{"formula": "laurite (RuS2)", "case": "(100) facet, S-terminated, with Ru beneath", "xc": "r2SCAN", "E − E_VBM of occupied surface states [eV]": 0.24, "half the trace of the surface stress tensor (tensile positive) [N/m]": 0.3}
{"formula": "Sr2RhSbO6", "sg": "No. 14", "case": "Si-on-Sb substitution", "xc": "r2SCAN with HSE06 band edges", "acceptor ionization energy (0/-1) [eV]": 0.12, "(0/-1) level's depth below the conduction band minimum [eV]": 1.91}
{"formula": "cubic BaSnO3", "sg": "No. 221", "case": "Ba monovacancy", "xc": "r2SCAN with HSE06 band edges", "zero-phonon line (ZPL) for electron capture at q = -1 [eV]": 1.74, "relaxation energy for electron capture in charge state -1 [eV]": 0.91, "mean phonon energy Eph for capture of an electron by the -1 charge state [meV]": 47, "Huang–Rhys factor S (lower bound, electron capture, q = -1)": 19.2, "classical energy barrier to non-radiative electron capture by the defect in charge state -1 [eV]": 0.19, "emission maximum assuming radiative electron capture by a center of charge -1 [eV]": 0.83}
{"formula": "La2Si2O7", "sg": "No. 12", "case": "P-on-Si substitution, optimal growth conditions for forming the defect", "xc": "r2SCAN with HSE06 band edges", "midgap formation energy [eV]": 0.25}
{"formula": "Cu2RuCl6", "sg": "R-3", "xc": "r2SCAN+rVV10", "shortest Cu–Cl distance [Å]": 2.21, "shortest Ru–Cl distance [Å]": 2.35}
{"formula": "monoclinic Bi2Te2O5(TeO3)2", "case": "native Te interstitial", "xc": "r2SCAN with HSE06 band edges", "(+4/+2) level relative to the valence band maximum [eV]": 2.06, "(+4/+2) level's depth below the conduction band minimum [eV]": 2.00, "(+2/0) level relative to the valence band maximum [eV]": 2.08, "(+2/0) level's depth below the conduction band minimum [eV]": 1.98, "acceptor ionization energy (0/-1) [eV]": 2.39, "(0/-1) level's depth below the conduction band minimum [eV]": 1.67}
{"formula": "Ti1.25Mn3.75Ge3", "sg": "P63/mcm", "case": "random alloy", "xc": "r2SCAN", "mixing energy [meV/atom]": 8.1, "solid-solution interaction parameter W [eV per shared site]": 0.069, "total spin moment per atom [μB/atom]": 1.46, "density [g/cc]": 6.77, "relative volume deviation from Vegard's law [%]": 2.4}
{"formula": "BaCaCuAl", "sg": "No. 160", "xc": "r2SCAN+rVV10", "mean atomic volume [Å3/atom]": 32.7}
{"formula": "W3O7(PO4)", "sg": "P212121", "xc": "r2SCAN+U", "heat of formation [eV/atom]": -2.27}
{"formula": "Cd2SeS(110)", "sg": "No. 122", "case": "Cd2SeS-terminated, with Cd2SeS beneath", "xc": "r2SCAN+rVV10", "half the trace of the surface stress tensor (tensile positive) [N/m]": 0.2}
{"formula": "Cs3B6H12Se4Br", "sg": "No. 186", "case": "F-on-Se substitution, Wyck. 6c, x/a = 0.23, y/b = 0.77, z/c = 0.6", "xc": "r2SCAN with HSE06 band edges", "acceptor ionization energy (0/-1) [eV]": 2.46, "(0/-1) level's depth below the conduction band minimum [eV]": 3.16}
{"formula": "Zn2TeSe", "sg": "No. 8", "case": "Al-on-Zn substitution, Wyck. 2a, frac. coords. 0 0 0", "xc": "r2SCAN+rVV10 with HSE06 band edges", "(+1/0) level relative to the valence band maximum [eV]": 2.08, "donor ionization energy (+1/0) [eV]": 0.02}